First-principles data

Calculations on CH₂NH* dissociation to CHNH* + H* on Ni-terminated δ-Ni₂Si(100) (cell axes ordered b < a < c) with rev-vdW-DF2 (remark: this method missed its lab check) yield an activation barrier from the adsorbed reactant of 0.47 eV and an energy of the transition state relative to the gas-phase reactant of -1.08 eV.
With optB88-vdW//r2SCAN+rVV10, we obtain for the reaction Ru(chd)(CO)3 → C9H7O3Ru* + H* (by C-H scission, on the surface's metal atoms; Ru(chd)(CO)3 = tricarbonyl(1,3-cyclohexadiene)ruthenium) at a full inhibitor layer of butanethiol (bound by BuSH → C4H9S* + ½ H2; 5.6 per nm²) on clean TiN(100) (cell footprint 1.78 nm²) (remark: not checked against measurements; from a constrained structure, not a true saddle; its electronic state is in doubt; the inhibitors move aside, over an unknown barrier; the reference layer relaxed to a lower form) an activation barrier (from the adsorbed state) of 5.59 eV.
Calculations on interstitial hydrogen near the GeO₂/Ge(001) heterointerface (2.4 Å into the amorphous GeO2 from interface 1, bonded to 1 O at charge +1, bonded to 1 O at charge -1, Fermi level at the VBM of Ge, against H2 molecules) with r2SCAN meta-GGA (remark: one site in one model; the H stays a proton, with its electrons on the stack's own atoms; not checked against measurements) yield a formation energy (charge 0) of -0.22 eV and a formation energy (charge -1) of -0.38 eV.
With ωB97X-D3(BJ), we obtain for the product complex of the gas-phase ligand exchange Rh(C2H4)2(acac) + BH3 → RhH(C2H4)2 + BH2OC(CH3)(CHC(CH3)(O)) (singlet; acac: acetylacetonate) a B-O distance (bond that the reaction forms) of 1.53 Å and a B-O Mayer bond order (bond that the reaction forms) of 1.59.
With PBE0-D3(BJ)//ωB97X-D3(BJ), we obtain for gaseous IrOI⁺ (doublet, cation of: iodooxoiridium) (remark: a ground state's spin is unsure) an electronic energy of the quartet relative to the doublet of 0.09 eV.
Calculations on CH₂NC(CH₃)NC(a) → CHNC(CH₃)NC(a) + H(a) on the Ir(111) facet with r2SCAN+rVV10//rev-vdW-DF2 (remark: the same calculation in rev-vdW-DF2 missed its lab check) yield an activation barrier from the adsorbed reactant of 0.44 eV.
Calculations on wurtzite-type ZnO with magnesium substituted on 66.7% of the cation sites (zero external stress, random alloy modelled by one Mg₃₂Zn₁₆O₄₈ SQS) with r2SCAN+rVV10 yield a mean Bader charge of Mg of 1.73 e, a mean Bader charge of Zn of 1.26 e and a mean Bader charge of O of -1.58 e.
With rev-vdW-DF2, we obtain for the reaction Mo(PhEt)2* → Mo(cyclo[C(CHCH3)CHCHCHCHCH])(PhEt)* + H* on Mo(110) precovered with 9.1 H per nm² (1.75 nm² cell, PhEt: ethylbenzene) a C-H distance in the transition state (breaking bond) of 1.48 Å, a magnitude of the transition state's imaginary frequency (rigid slab) of 883 cm-1, a net Bader charge on the adsorbate in the transition state of -0.78 e and a zero-point correction to the forward barrier of -0.15 eV.
With ωB97M-V//ωB97X-D3(BJ), we obtain for the gas-phase dissociative ionization e⁻ + GeHEt3 → GeHEt2 + C2H5⁺ + 2 e⁻ (remark: not checked against measurements) a thermochemical threshold energy at 0 K of 11.22 eV.
Calculations on GeBr₄ (solid) (molecular crystal, space group Pa-3, 8 formula units per primitive cell) with r2SCAN+rVV10//rev-vdW-DF2 (remark: the same calculation in rev-vdW-DF2 missed its lab check on differences between like compounds; melting and decomposition are ignored) yield a log10 of the vapor pressure in Pa (-50 °C) of -0.2, a log10 of the vapor pressure in Pa (0 °C) of 2.3, a log10 of the vapor pressure in Pa (25 °C) of 3.2, a log10 of the vapor pressure in Pa (50 °C) of 4.0 and a sublimation temperature at a vapor pressure of 1 Torr of 270 K.
Calculations on an O vacancy holding two H in amorphous In-Ga-Zn oxide (In:Ga:Zn = 5:1:3) (6 sampled sites that can trap electrons, Fermi level at the conduction band minimum) with HSE06 (relaxed in HSE06) (remark: a learned potential made the glass; not checked against measurements) yield a share of sites whose stable charge is +2 of 100 %.
With scalar-relativistic ωB97M-V, we obtain for the Co–I pair (neutral atoms, isolated) (pair energy minus the sum of the isolated-atom energies, lowest state found) (remark: not checked against measurements) an interaction energy (2.2 Å apart) of -2.391 eV.
With DD-PBE0 on HSE06 geometries, we obtain for the hydrogen interstitial in wurtzite AlN (charge 0, spin 1/2, about C3v symmetry, nucleus: Al with 4 N at 1.89 to 1.90 Å, 2.45 Å from the atom with the most spin, mean of 3 alike) (remark: this charge is never the stable one; the isotropic part lacks core polarization) an isotropic ²⁷Al hyperfine coupling a of 4.56 MHz and an axial ²⁷Al hyperfine coupling b (A∥ = a + 2b) of 1.03 MHz.
With r2SCAN-D4//PBE0-D3(BJ), we obtain for the gas-phase reaction Ga(OMe)3 + H2S → Ga(OMe)2(SH) + MeOH (remark: not checked against measurements; the reactants first form a complex; the barrier from the reactants' complex may be much higher) an activation enthalpy at 298 K (one step, from separated reactants) of -38.3 kJ/mol.
Calculations on an N atom (in Cl4H5HfN3Ta; bonded to 2 H and Hf; accepting an H bond from N) of the adsorbed product of the step Hf-N-H* + TaCl5 → Hf-N-TaCl4* + HCl (earlier: HfCl4 binds at N-H and loses Cl as HCl, then NH3 replaces the grafted group's Cl with NH2, releasing HCl (three times)) on β-Si3N4(0001) with 6.0 NH2 and 6.0 NH per nm² (coverage 0.67 per nm²) with r2SCAN on r2SCAN+rVV10 geometries (remark: the product may have lower forms) yield a Bader charge of N (ground state) of -1.39 e, a Bader charge of N (with the core hole, counting its charge) of -1.24 e and an adsorbate's gain of Bader electrons with the core hole (which overstates the charge transfer) of 0.19.
With rev-vdW-DF2//r2SCAN+rVV10, we obtain for a full inhibitor layer of phenylphosphonic acid (bound by PhPO3H2 + OH* → PC6H6O3* + H2O) on a-SiO₂ with a surface OH coverage of 4.1 per nm² (1.45 nm² supercell, coverage of 3.4 molecules/nm²) (remark: r2SCAN+rVV10 missed its lab check on layers' densities and losses; one patch of a glass that a learned potential made; the slab has a lower form) a mean reaction energy per molecule of -0.65 eV and a reaction energy of putting back the most weakly held molecule of -0.23 eV.
Calculations on Al(C2H5)I adsorbed on Al-terminated γ-TiAl(110) with rev-vdW-DF2 (remark: some starts fell apart, so it may be short-lived) yield a shortest bond from adsorbate Al to surface Ti of 2.65 Å, a shortest bond from adsorbate Al to surface Al of 2.85 Å, a shortest bond from adsorbate I to surface Al of 2.74 Å, a Al-C bond length within the adsorbate of 2.00 Å, a longest C-H bond length within the adsorbate of 1.11 Å and a C-C bond length within the adsorbate of 1.53 Å.
Calculations on Ta-doped 2H-MoS₂ (P63/mmc, 12.5% of Mo sites substituted, 2.3×10²¹ cm⁻³) (bulk layered material, ordered neutral dopants, lattice constants fixed at pristine r2SCAN+rVV10 values, SOC neglected) with r2SCAN on r2SCAN+rVV10 geometries (remark: the same calculation in HSE06 missed its lab check; the band is ill-defined at some k-points) yield an optical effective mass of the holes of 0.923 m_e and a unscreened plasma energy of 1.86 eV.
With B2GP-PLYP-D3(BJ)//ωB97X-D3(BJ), we obtain for the gas-phase dissociative electron attachment e⁻ + BuPO3H2 → CH3CH2CH2CH2PO2OH⁻ + H (parent molecule: butylphosphonic acid) (remark: not checked against measurements) a thermochemical threshold energy at 0 K of 0.77 eV.
Calculations on YCl₂⁻ formation through loss of neutral SH in DEA to gaseous YCl₂(SH) with B2GP-PLYP-D3(BJ)//ωB97X-D3(BJ) (remark: not checked against measurements) yield a thermochemical threshold energy at 0 K of 2.45 eV.
Calculations on the F_O defect in a-In-Ga-O (In/Ga = 3/1) (O site with Ga–O = 1.91 Å and In–O = 2.20, 2.21, 2.33 Å before defect formation) with HSE06 hybrid DFT (remark: a learned potential made the glass; not checked against measurements; one site in one model) yield a reaction energy of filling the O vacancy (negative if favourable) (from ½F2, charge 0 when empty and +1 when filled, Fermi level at the conduction band minimum) of -4.73 eV and a reaction energy of filling the O vacancy (negative if favourable) (from ½F2, charge +2 when empty and +1 when filled, Fermi level at the conduction band minimum) of -3.77 eV.
Calculations on the Sc–Tc pair (neutral atoms, isolated) (spin-polarized (unrestricted), lowest state found) with scalar-relativistic r2SCAN (remark: spin-contaminated, so the true ground state's may differ) yield a net number of unpaired spins (2 Å apart) of 2.
Calculations on the Sr–Ta pair (neutral atoms, isolated) (spin-polarized (unrestricted), lowest state found) with scalar-relativistic r2SCAN yield an expectation value of S² (0.35 Å apart) of 3.76, an expectation value of S² (0.4 Å apart) of 0.76, an expectation value of S² (0.45 Å apart) of 0.76, an expectation value of S² (0.5 Å apart) of 0.78, an expectation value of S² (0.6 Å apart) of 0.76 and an expectation value of S² (0.7 Å apart) of 0.76.
With r2SCAN meta-GGA, we obtain for P substituting for Si at the (131) twin boundary in C54 TiSi2 (1.37 solute atoms per nm², with a the shortest axis and c the longest) a shortest P-Ti distance of 2.50 Å, a shortest P-Si distance of 2.50 Å, a Bader charge of the P solute of -1.33 e and an expansion normal to the boundary, relative to the clean one of 0.01 Å.
With transition-state theory with Eckart tunneling on ωB97M-V//ωB97X-D3(BJ), we obtain for the gas-phase reaction HN(CH3)2 + cyclo[CH2SiH2CH2SiH2] → CH3N(CH3)SiH2CH2SiH2CH3 (second reactant: a molecular model of a carbosilane ring of two Si; surface modeled: a low-k organosilicate) (remark: not checked against measurements) a log10 of the reaction probability per collision (100 °C, high-pressure limit) of -19.2, a log10 of the reaction probability per collision (200 °C, high-pressure limit) of -16.3, a log10 of the reaction probability per collision (300 °C, high-pressure limit) of -14.4 and a log10 of the reaction probability per collision (400 °C, high-pressure limit) of -13.0.
With RPBE//rev-vdW-DF2, we obtain for surface dissociation of adsorbed H₂ to 2 adsorbed H atoms on the aluminum-terminated (110) facet of Al₃Ti (remark: not checked against measurements) a reaction energy (each species adsorbed separately) of 0.02 eV.
With r2SCAN+rVV10, we obtain for the reaction EtSH → SH* + C2H5* (EtSH = ethanethiol) on bare Cu(111) (0.88 nm² cell) (remark: this method missed its lab check on barriers) an activation barrier (from the adsorbed state) of 0.97 eV and a transition-state energy (relative to the separated reactants) of 0.04 eV.
With r2SCAN + defect scattering theory, we obtain for a native tantalum interstitial in TaSi₂ in P6₂22 (remark: not checked against measurements; less reliable, as a host atom has left its site) a residual resistivity in the dilute limit (averaged over directions) of 72.8 μΩ cm per at.%, a residual resistivity in the dilute limit (along a) of 81.4 μΩ cm per at.% and a residual resistivity in the dilute limit (along c) of 55.7 μΩ cm per at.%.
Calculations on ReAl₁₂ in Im3̄ (r2SCAN lattice parameters and atomic positions) with r2SCAN+SOC yield a ballistic conductance per area (across the (001) plane) of 0.303 ×10¹⁵ S/m², a ballistic conductance per area (across the (110) plane) of 0.320 ×10¹⁵ S/m² and a ballistic conductance per area (across the (111) plane) of 0.318 ×10¹⁵ S/m².
With B3LYP-D4/C-PCM, we obtain for the second transition state in the aqueous cleavage of the Si-Si bond of Si(OH)3-SiH3 (a cluster model of silicon) by water (helped by NH3) (3 further explicit waters, etchant at 1 mol/L, associative path; at this point: Si-Si breaks) a Si-Si distance (bond to the leaving group) of 2.992 Å and a magnitude of the imaginary frequency of 146 cm-1.
Calculations on CH₂CCCHCHCH(a) → CH₂CCCHCHC(a) + H(a) on the Rh(211) facet with rev-vdW-DF2 (remark: this method missed its lab check) yield an activation barrier from the adsorbed reactant of 0.50 eV.
With PBE0-D3(BJ)//ωB97X-D3(BJ), we obtain for the gas-phase dissociative ionization e⁻ + Co(NH2)(chd) → Co(chd)⁺ + NH2 + 2 e⁻ (chd: 1,3-cyclohexadiene) (remark: not checked against measurements; a ground state's spin is unsure) a thermochemical threshold energy at 0 K of 9.23 eV.